DFT results

Compound & Case & Theory & Remark & Result \\
\hline
a 3-atom Mo cluster on α-cristobalite SiO2(101) with 4.9 Cl per nm² & lowest flat-lying form & r2SCAN+rVV10 & the flat form isn't level & shortest Mo-Mo distance within the cluster 2.16 Å; shortest distance to a surface O atom 2.71 Å; net Bader charge on the cluster 0.22 e; net Hirshfeld spin moment on the cluster 1.8 μB; adhesion energy against the free cluster frozen in this shape (positive if bound) 0.81 eV \\
Mo_5 cluster on the bare TiN(111) surface with Ti as the outermost layer & energetically preferred flat adsorption geometry & DFT-PBEsol & includes a change of the slab's own moment; the slab's magnetism may be an artefact & shortest Mo-Mo distance within the cluster 2.24 Å; shortest distance to a surface Ti atom 2.48 Å; net Bader charge on the cluster -2.48 e; net Hirshfeld spin moment on the cluster 0.0 μB; adhesion energy against the free cluster frozen in this shape (positive if bound) 16.90 eV \\